DFT results

NiAs-type titanium monoantimonide in P6₃/mmc, initially P63/mmc; DFT-PBEsol; calculated bandgap energy: 0.00 eV